Formula; Symmetry; Case; Method; Remark; Result
4H-SiC; P63mc; Si on C's site next to interstitial F, on the quasi-cubic site of C, net spin 1 μB at charge +2 and 0 μB at charge +1, in a metastable form at charge +1; HISS; "one charge is never the lowest (negative U); this method missed its lab check"; "transition level above valence band (+2/+1) 0.49 eV; transition level below conduction band (+2/+1) 3.20 eV"
pristine Rh(111); -; "surface Rh atom (bonded to 9 Rh, and to C of the adsorbate; 0.1 Å above the adsorbate-free surface's top heavy atom; one of 2 alike) beside intact adsorbed Pt(MeCp)Me3, surface coverage 1.01 nm⁻²"; r2SCAN ΔSCF on r2SCAN+rVV10 geometries; "its lab check passed, but had no case like this; partly dissociated, with a bond stretched by over 18%"; "core-level Rh 3d5/2 binding energy (from the Fermi level, calibrated to one measured line) 306.91 eV; core-level Rh 3d5/2 binding-energy shift (relative to the substrate's own line) -0.31 eV; initial-state part of the Rh 3d5/2 shift (relative to the substrate's own line) -0.49 eV; final-state (screening) part of the Rh 3d5/2 shift (relative to the substrate's own line) 0.18 eV"
polar orthorhombic (Pca21) HfO2 with Se on 1.56% of the anion sites; -; stress-free, Hf32O63Se cell, uniform polarization reversal with the polar and spacer layers swapping roles; r2SCAN; not checked against measurements; "switching barrier 50.9 meV per formula unit; energy of the reversed state relative to the start, with the dopants left in place 23.7 meV per formula unit; spontaneous polarization (half the charge switched along c) 50.2 μC/cm²"
GaN(0001) with three Cl for every four top Ga atoms; -; ligand transfer Cl* + Hhfac → hfac* + HCl, which hands hfac to a top Ga atom (originally bonded to 3 N and 2 Cl), simulation cell with a 1.05 nm² cross-section parallel to the surface; ωB97M-V//r2SCAN+rVV10; "r2SCAN+rVV10 missed its lab check on barriers; a higher saddle may lie on the way; a lower path may exist; other bonds change too; the polar slab has an unscreened field"; reverse barrier (from the adsorbed products) 0.22 eV
Sc(MeCp)3 adsorbed on Al/Sc-terminated Al3Sc(111) precovered with 3.4 C2H5 per nm²; -; 2.03 nm² of surface per periodic cell; rev-vdW-DF2; "this method missed its lab check on clean surfaces; the surface itself rearranges; the layer rearranges into a higher form than its reference, and a lower one may exist"; "adsorption energy (negative if bound) -0.76 eV; change in adsorption energy from the clean surface (positive if weaker) 0.88 eV"
dissociation of surface-bound SiCl3N(C(CH3)(NCH3))(CH3) into surface-bound N,N'-dimethylacetamidinate (Me-amd) and SiCl3 on Ni/Si-terminated NiSi(010) (axes b < a < c); -; Me-amd: N,N'-dimethylacetamidinate; optB88-vdW//rev-vdW-DF2; "the same calculation in rev-vdW-DF2 missed its lab check; a lower, chelated state may have been missed; the saddle is mainly another motion than the bond's breaking"; activation barrier from the adsorbed reactant 1.19 eV
six-coordinated surface site of ScF3(100); -; reaction Sc(HCOO)3* → Sc vacancy + Sc(HCOO)3(g) at a top Sc atom (originally bonded to 6 F), simulation cell with a 1.62 nm² cross-section parallel to the surface; HSE06-D3(BJ)//r2SCAN+rVV10; "not checked against measurements; a state may be metastable; includes a rearrangement of the surface; the vacancy's form may be peculiar to r2SCAN+rVV10"; desorption energy of the etch product 5.39 eV
non-crystalline In–Ga–Zn oxide with [In]:[Ga]:[Zn] = 2:1:2; -; "Zn atom (bonded to 4 O; 3.43 Å from the defect) at an O vacancy (charge 0; the missing O was bonded to 1 In, 1 Ga and 1 Zn; nearest metals Ga at 1.6 Å, In at 1.6 Å, Zn at 2.0 Å, In at 3.3 Å and Zn at 3.4 Å)"; r2SCAN; "not checked against measurements; a learned potential made the glass; with the core hole its sign may differ"; "initial-state Zn 1s binding-energy shift (relative to its element's mean in the defect-free film) 0.21 eV; initial-state Zn 1s binding-energy shift (relative to the same atom without the defect) 0.00 eV"
pristine (110) facet of rutile-phase GeO2; -; etch step SF4(g) → F (on 1 Ge) + SF3 (on 1 O) (SF4 breaking its S-F bond), computational cell spanning 1.07 nm² in the surface plane; HSE06-D3(BJ)//r2SCAN+rVV10; sensitive to the slab's thickness; "theoretical gap of the thin slab with its surface states (before the step) 3.49 eV; highest occupied level of the slab (before the step, relative to vacuum) -9.18 eV; lowest unoccupied level of the slab (before the step, relative to vacuum) -5.68 eV; theoretical gap of the thin slab with its surface states (with the products adsorbed) 3.55 eV"
Zn+W co-substituted AlN in the zinc blende structure (cation site fractions: Zn 12.5%, W 4.17%); -; fully relaxed Al40Zn6W2N48 supercell, one special quasi-random structure; r2SCAN+rVV10; not checked against measurements; energy relative to the wurtzite phase 27.3 meV per formula unit
amorphous ternary oxide containing gallium and zinc in a mole ratio of 1 to 5; -; "Zn atom (bonded to 4 O; 2.64 Å from the defect) at interstitial H (charge +1; as a hydroxyl; nearest metals Zn at 2.5 Å, Zn at 2.6 Å, Zn at 2.6 Å, Zn at 2.7 Å and Zn at 2.7 Å)"; r2SCAN; "such values missed their lab check; a learned potential made the glass; includes a lasting rearrangement of the glass"; "quadrupole coupling C_Q of ⁶⁷Zn 16.9 MHz; field-gradient asymmetry η 0.28"
clean amorphous InGaZnO4 surface; -; band of the antisymmetric C-H stretch of CH3 bonded to Ga (2 modes per cell) at the reacting site before the step AlMe2* → AlMe* + Me* (earlier: AlMe3 monomer dissociates at its bond to Me), cell covering 1.2 square nanometres; r2SCAN+rVV10; "such values missed their lab check in r2SCAN+rVV10; one small patch, and a learned potential made the glass"; "harmonic wavenumber of the band's lowest mode 3113 cm-1; harmonic wavenumber of the band's highest mode 3131 cm-1"
cubic germanium; Fd-3m; Ge-site As at a perfect (undissociated) screw dislocation, Burgers vector 1/2⟨110⟩, line along ⟨110⟩, core structure: glide set, reconstructed with a double period, one defect per 16.1 Å of line; r2SCAN; "this method missed its lab check in Si; the clean core has a lower form, which was corrected for"; binding energy to the dislocation (positive if they attract, charge +1) 0.14 eV
amorphous In-Ga-Zn oxide (In:Ga:Zn = 1:1:2); -; "O atom (bonded to 1 In and 3 Zn; 3.57 Å from the defect) at an O vacancy with one H 2.4 Å away (charge -1; as H on metal; the missing O was bonded to 1 In, 1 Ga and 2 Zn; the metals nearest to the vacant site are Zn at 1.5 Å, Zn at 1.6 Å, In at 2.0 Å, Ga at 3.0 Å and Ga at 3.6 Å)"; r2SCAN; "such values missed their lab check; a learned potential made the glass; it may ionize in a larger cell; metals trap two of the electrons, and in HSE06 such forms are almost never as stable as charge +1; includes a lasting rearrangement of the glass"; "quadrupole coupling C_Q of ¹⁷O -1.41 MHz; field-gradient asymmetry η 0.56"
layer of N adatoms on Co/Si-terminated CoSi(100); -; 10.3 at./nm² of N; rev-vdW-DF2; "this method missed its lab check on pure metals; the clean slab may be magnetic; metastable, as a structure with another adatom moved lies over 1 eV lower"; mean adsorption energy per N atom (N taken from gaseous NH3 minus 3/2 H2, negative if exothermic) 1.06 eV
pristine Mo(110); -; "surface Mo atom (bonded to 10 Mo, and to Ti of the adsorbate; 0.1 Å below the adsorbate-free surface's top heavy atom) beside intact adsorbed TiF4, surface coverage 0.89 nm⁻²"; r2SCAN+rVV10; -; "shortest bond length Mo-Mo 2.63 Å; longest bond length Mo-Mo 3.24 Å; bond length Mo-Ti (to the adsorbate) 2.65 Å"
rocksalt magnesium monoxide; -; Mn_Mg defect, total magnetization (μB): 3 for q = +2, 4 for q = +1; DD-r2SCAN + one-dimensional multiphonon theory with HSE06 coupling; "other routes probably dominate; such values missed their lab check badly, and real capture can be far faster"; direct multiphonon capture cross-section at 300 K (hole capture at charge +1) 2.9e-23 cm²
Mo3Si; Pm-3n; In migration by the interstitial mechanism; r2SCAN; not checked against measurements; "migration barrier (in all three dimensions) 2.88 eV; solution energy at the highest saddle (against bulk In) 10.82 eV"
bare Ru(0001); -; one impact of a neutral 5 eV H atom, incident along the normal, on a line that passes 0.77 Å from Ru at the top and 1.30 Å from Ru 2.0 Å below the top, slab at 0 K; r2SCAN molecular dynamics; "not checked against measurements; the error in the total energy is over a tenth of the energy lost; one trajectory, not a mean; leaves out the loss to the electrons, which may be larger"; "kinetic energy of the reflected H 4.78 eV; share of its energy that the reflected H keeps 95.6 %"
c-boron nitride; -; C_B-Vac_B pair, charge -1, spin 1/2, about Cs symmetry, nucleus: N with 3 B at 1.47 to 1.48 Å, 2.75 Å from the atom with the most spin, mean of 2 alike; r2SCAN on HSE06 geometries; -; "quadrupole coupling eQVzz/h of ¹⁴N -2.54 MHz; net spin on the atom (in its Voronoi cell) 0.102 electrons"
hydroxylated monoclinic HfO2(001), with 7.6 bridging OH per nm²; -; "reaction O-AlMe2* + H2O → O-AlMe(OH)* + CH4 (co-reactant's ligand exchange; following O-H* + AlMe3 → O-AlMe2* + CH4; the grafted Al is bonded to two O and one OH of the surface), 1.06 nm² cell"; transition-state theory on HSE06-D3(BJ)//r2SCAN+rVV10; "r2SCAN+rVV10 missed its lab check on barriers; the barrier may be largely the molecule's release from another site"; "log10 of the rate of crossing the barrier in s⁻¹ (from the gas at 1 Torr, per free site, 200 °C) 0.0; log10 of the rate of crossing the barrier in s⁻¹ (from the gas at 1 Torr, per free site, 300 °C) 0.3; log10 of the rate of crossing the barrier in s⁻¹ (from the gas at 1 Torr, per free site, 400 °C) 0.5; log10 of the rate constant of crossing the barrier in s⁻¹ (from the adsorbed state, 100 °C) -1.2; log10 of the rate constant of crossing the barrier in s⁻¹ (from the adsorbed state, 200 °C) 1.8; log10 of the rate constant of crossing the barrier in s⁻¹ (from the adsorbed state, 300 °C) 3.7"
Pt-substitutional Os in freestanding ML 1T-PtS2; -; -; rev-vdW-DF2; such values missed their lab check; "transition level above valence band (-1/-2) 2.40 eV; transition level below conduction band (-1/-2) -0.64 eV; transition level relative to the vacuum level (-1/-2) -4.16 eV"
amorphous In-Ga oxide (In:Ga = 1:1); -; O atom (neighbours Ga at 1.83 Å (which has 4 O), In at 2.08 Å (5 O), In at 2.22 Å (6 O)), defect-free, quenched sample 5, 1 eV broadening, energy scale calibrated to ZnO's measured peak; r2SCAN with half a core hole; "such values missed their lab check; a learned potential made the glass"; peak energy of the O K-edge absorption (5th of 5 peaks) 542.8 eV
SiH2(NEt2)2 adsorbed on bare In0.5Ga0.5As(110); -; adsorbed as the whole molecule, 0.51 per square nanometre; r2SCAN+rVV10; "this method missed its lab check; the alloy is an ordered stand-in"; adsorption energy (negative if bound) -1.15 eV
amorphous ternary oxide containing indium and zinc in a mole ratio of 1 to 5; -; "O atom (bonded to 4 Zn; 2.77 Å from the defect) at an O vacancy (charge 0; the missing O was bonded to 4 Zn; nearest metals Zn at 1.7 Å, Zn at 1.8 Å, Zn at 1.9 Å, Zn at 2.1 Å and Zn at 3.2 Å)"; r2SCAN; "such values missed their lab check; a learned potential made the glass; it may ionize in a larger cell"; "quadrupole coupling C_Q of ¹⁷O -2.07 MHz; field-gradient asymmetry η 0.72"
bare Ti(0001); -; ordered monolayer of the carboxylic acid C7H6O2 (R-COOH → RCOO* + ½ H2, R = phenyl), 3.85 molecules per nm², 2 per cell; optB88-vdW on rev-vdW-DF2 geometries; "this kind of calculation missed its lab check; r2SCAN+rVV10's magnetism here may be an artefact; such changes were mostly too negative; noisy by about 0.05 eV; a carboxylate has bent over, and binds through its carbon too; without spin, though the layer may be magnetic"; change in work function on coating -1.33 eV
diffusion of the pair of substitutional Ti and a vacancy on Rh sites along the Σ5 (310)[001] symmetric tilt grain boundary in CsCl-type RhAl; -; -; PBEsol; not checked against measurements; migration barrier (along [001]) 1.51 eV
cubic indium monophosphide; F-43m; substitutional S on the P site at the In-core 90° Shockley partial, Burgers vector 1/6⟨112⟩, line along ⟨110⟩, glide plane (111), core structure: glide set, with the double-period reconstruction, one defect per 16.7 Å of line; HSE06 on r2SCAN geometries; "the same calculation in r2SCAN missed its lab check in Si; includes the potential of a charged line, which depends on the cell"; "binding energy to the dislocation (positive if they attract, Fermi level 0.82 eV above the valence band) 0.55 eV; binding energy to the dislocation (positive if they attract, Fermi level 1.35 eV above the valence band) 0.54 eV"
amorphous In-Ga-Zn oxide (In:Ga:Zn = 4:1:1); -; "In atom (neighbours O at 2.08, 2.12, 2.15, 2.17, 2.35 and 2.39 Å; nearest metal In at 3.07 Å), defect-free, quenched sample 5"; r2SCAN; "not checked against measurements; a learned potential made the glass"; initial-state In 1s binding-energy shift (relative to its element's mean in the defect-free film) -0.14 eV
In interstitial in a-La2Si2O7; -; charge state +2, ground-state site in each structural model, averaged over models; r2SCAN; a learned potential made the glass; "Bader charge of In 1.36 e; net spin moment 1 μB"
reaction NH3* + O* → NH2* + OH* on Ir(111) precovered with 6.8 CN per nm²; -; 1.03 nm² of surface per periodic cell; rev-vdW-DF2; "the layer rearranges into a higher form than its reference, and a lower one may exist; the search may have missed a lower arrangement of the layer"; "N-H distance in the transition state (breaking bond) 2.19 Å; H-O distance in the transition state (forming bond) 0.99 Å; magnitude of the transition state's imaginary frequency (rigid slab) 288 cm-1; net Bader charge on the adsorbate in the transition state -0.31 e; zero-point correction to the forward barrier -0.12 eV"
short-circuited Rh(111)/wurtzite Al0.86Sc0.14N(0001)/Rh(111) capacitor; -; 8 cation layers, ordered zigzag chains of the minority cation, mismatch taken up by straining the fcc Rh, abrupt interfaces, no domain walls; TASK on r2SCAN+rVV10 geometries; the same calculation in HSE06 missed its lab check; "electron barrier (interface that the polarization points away from) 2.67 eV; electron barrier (interface that the polarization points toward) 2.76 eV; hole barrier (interface that the polarization points away from) 1.86 eV; hole barrier (interface that the polarization points toward) 1.77 eV"